Computed values

HSE06@PBE predicts that a 2D sheet of monoclinic SnPtS4 (space group No. 10) (2 layers) has an ionization potential (IP) of 6.71 eV.
HSE06 hybrid DFT gives a 2D sheet of Bi6Te6SeS2 an ionization potential (IP) of 5.97 eV.